DFT results

At the r2SCAN meta-GGA level, Ca<sub>3</sub>CoN<sub>3</sub> (space group P6<sub>3</sub>/m) shows an incompressibility of 85 GPa.